Calculated properties

## RbKAuSb in P2_1/m, monoclinic, neutral V(Rb), 32 atoms per supercell, pure elements as reference
PBEsol results
E_form: 1.39 eV

## Ti3Pt4Si4 in C2/m, monoclinic, neutral V(Ti) (14-fold site), 33 atoms per supercell, pure elements as reference
HSE06 results
remark: doubtful: it includes the strain energy of another functional's geometry
E_form: 1.78 eV

## RbMgAuTe2 in C2/m, monoclinic, neutral V(Mg), 30 atoms per supercell, pure elements as reference
LDA results
remark: doubtful: it includes the strain energy of another functional's geometry
E_form: 2.67 eV

## In3BiTe4 in I4/mmm, neutral In vacancy (site 2 of 2), 32-atom cell, from the pure elements
PBEsol results
E_form: 0.36 eV

## Hf6Zr2Mn in P-62m, hexagonal, neutral V(Hf) (14-fold site), 27 atoms per supercell, pure elements as reference
r2SCAN results
E_form: 2.69 eV

## Ti10PdSb5 in C2, monoclinic, neutral Pd(Ti) (6-fold site), 32 atoms per supercell, pure elements as reference
HSE06 results
remark: doubtful: it includes the strain energy of another functional's geometry
E_form: 0.44 eV

## MgNb2S4 in Pnnm, neutral Nb-on-Mg antisite, 28-atom cell, from the pure elements
PBEsol results
E_form: 1.57 eV

## HfPtSe2Te2, neutral Pt-on-Hf antisite in a sheet, 36-atom cell, from the pure elements
LDA results
remark: doubtful: it includes the strain energy of another functional's geometry
E_form: 2.10 eV

## hexagonal lithium cadmium borate, neutral Li(Cd), 36 atoms per supercell, pure elements as reference
HSE06 results
remark: doubtful: it includes the strain energy of another functional's geometry
E_form: 0.94 eV

## Ga7P3As3Sb in Cm, monoclinic, neutral V(P) (site 2 of 3), 42 atoms per supercell, pure elements as reference
r²SCAN+D3(BJ)-ATM results
E_form: 3.71 eV

## NbWMo2Se8 in Imm2, orthorhombic, neutral V(Se) (site 4 of 4), 24 atoms per supercell, pure elements as reference
optB88-vdW results
remark: doubtful: it includes the strain energy of another functional's geometry
E_form: 2.57 eV

## Sc3ZrN4 in Cmmm, neutral Sc vacancy (site 2 of 2), 32-atom cell, from the pure elements
HSE06 results
remark: doubtful: it includes the strain energy of another functional's geometry
E_form: 5.29 eV